CeK$_2$Br$_4$F$_2$ [C2/m] | r2SCAN+rVV10 | mean net atomic charge of K from Bader analysis: 0.88 e | mean net atomic charge of Ce from Bader analysis: 2.28 e | mean net atomic charge of Br from Bader analysis: -0.66 e | mean net atomic charge of F from Bader analysis: -0.70 e
MnNaCs$_3$Cl$_6$ [R$\bar{3}$c] | r2SCAN+U+rVV10 | mean net atomic charge of Cs from Bader analysis: 0.86 e | mean net atomic charge of Na from Bader analysis: 0.89 e | mean net atomic charge of Mn from Bader analysis: 1.45 e | mean net atomic charge of Cl from Bader analysis: -0.82 e
SnNi$_3$Sb$_5$ [P2/m] | r2SCAN meta-GGA | mean net atomic charge of Ni from Bader analysis: -0.35 e | mean net atomic charge of Sn from Bader analysis: 0.41 e | mean net atomic charge of Sb from Bader analysis: 0.13 e
CrNaGe$_2$Cl$_8$ [P$\bar{1}$] | r2SCAN+U+rVV10 | mean net atomic charge of Na from Bader analysis: 0.89 e | mean net atomic charge of Cr from Bader analysis: 1.66 e | mean net atomic charge of Ge from Bader analysis: 1.19 e | mean net atomic charge of Cl from Bader analysis: -0.62 e
RhRb$_2$Br$_2$Cl$_4$ [I4/mmm] | r2SCAN+rVV10 | mean net atomic charge of Rb from Bader analysis: 0.87 e | mean net atomic charge of Rh from Bader analysis: 1.03 e | mean net atomic charge of Br from Bader analysis: -0.34 e | mean net atomic charge of Cl from Bader analysis: -0.52 e
Sn$_2$InZnBa [I$\bar{4}$m2] | r2SCAN meta-GGA | mean net atomic charge of Ba from Bader analysis: 1.31 e | mean net atomic charge of Zn from Bader analysis: -0.11 e | mean net atomic charge of In from Bader analysis: -0.10 e | mean net atomic charge of Sn from Bader analysis: -0.55 e
argentous oxide [Ibam] | r2SCAN meta-GGA | mean net atomic charge of Ag from Bader analysis: 0.50 e | mean net atomic charge of O from Bader analysis: -1.01 e
SnNiCu$_2$ [P4/mmm] | r2SCAN meta-GGA | mean net atomic charge of Cu from Bader analysis: -0.06 e | mean net atomic charge of Ni from Bader analysis: -0.22 e | mean net atomic charge of Sn from Bader analysis: 0.35 e